formula  symmetry  case  functional  energy relative to the unstrained cell [meV/atom]  mean in-plane stress, positive in tension [GPa]
TaNbO5  P21/m  -4.5% biaxial strain in the (001) plane  PET-MAD-S 1.6 (machine-learned potential)  60.47  -18.08